{"formula": "HgCdS2", "sg": "P63mc", "case": "(10-10) surface, 10.8 Å film", "xc": "PET-OMat-S+D3(BJ) (machine-learned potential)", "E_surf [J/m²]": 0.49}
{"formula": "HfO2", "sg": "P42/nmc", "case": "(100) surface, 7.2 Å film", "xc": "RPBE", "remark": "doubtful: it includes the strain energy of another functional's geometry", "E_surf [J/m²]": 0.73}
{"formula": "Al₆As₅P", "sg": "P31m", "case": "(101̄0) face, thickness t = 6.0 Å", "xc": "SCAN", "remark": "doubtful: it includes the strain energy of another functional's geometry", "E_surf [J/m²]": 0.87}
{"formula": "ordered Sc₀.₈Al₀.₂N", "sg": "C2/m", "case": "(100) face, thickness t = 9.0 Å", "xc": "r2SCAN", "remark": "doubtful: it includes the strain energy of another functional's geometry", "E_surf [J/m²]": 3.79}